Simulation summary

According to EV93, β-MnB₄O₇ has a largest local spin magnetic moment μ_spin of 4.546 Bohr magnetons.